Simulation summary

GGA-PBEsol predicts that zinc-blende InP in F-43m has a crystallographic density Dx of 4.768 g/cm3, a mean nearest-neighbor separation of 2.545 angstrom, a lattice parameter a of 5.878 angstrom and a ⟨dNN⟩ (In site, 4-fold coordination) of 2.545 angstrom. Measurements on it find a density of 4.787 g/cm³ (300 K) and a = 5.87 Å (cubic, single crystal).